DFT results

Compound & Space group & Theory & Result \\
\hline
BaPd$_2$Se$_4$ & P2$_1$/m, monoclinic & r2SCAN+rVV10 & average Bader volume of Ba 27.4 Å3; average Bader volume of Pd 20.6 Å3; average Bader volume of Se 26.6 Å3 \\
K$_2$HgTiS$_4$ & I-4, tetragonal & r2SCAN+rVV10 shifted to the HSE06 gap & computed absorption onset relative to the band gap 0.05 eV; direct optical absorption onset E$_{onset}$ at 10 μm⁻¹ 2.57 eV; linear absorption coefficient (direct transitions, 589 nm) 3.0 per μm; ideal solar cell efficiency η (thickness L = 0.5 μm, direct absorption) 20.4 % \\